Calculated properties

A (0001)-oriented surface of C40 niobium digermanide (6.8 Å film) was studied in DFT-r2SCAN, where its mean distance to the nearest neighbour equals 2.658 Å, its distance between the film's outermost nuclei equals 4.784 Å and its shortest distance between two atoms equals 2.595 Å.